| crystal | system | method | remark | E/atom above the bulk metal [eV] | per-atom atomization energy of the supported cluster, to free atoms and the bare surface [eV] |
|---|---|---|---|---|---|
| W_3/Si(100)-(2×1) with each dimer capped by one OH and one H, all OH groups lying along one side of the row | putative ground state, reactive adsorption included | PBEsol | the same calculation in r2SCAN+rVV10 missed its lab check; it reacts with the surface, and a lower structure may well be missing | 2.67 | 6.47 |
| 2-atom Mo cluster on TiN(111), with a full layer of O in the places of the next N, and H on one O in three | minimum-energy configuration found, non-reacted with the surface | RPBE | the same calculation in r2SCAN+rVV10 missed its lab check; an idealized termination | 3.45 | 2.20 |